{"compound": "AcOCl", "space_group": "P4/nmm", "system": "(100) surface, 4.2 Å film", "method": "DFT-PBEsol", "surface energy [J/m2]": 0.57}
{"compound": "ScInF4", "space_group": "C2/c", "method": "DFT (LDA)", "computed width of the largest electronic gap close to EF [eV]": 2.721, "computed energy separation between the highest filled and lowest empty states [eV]": 2.721}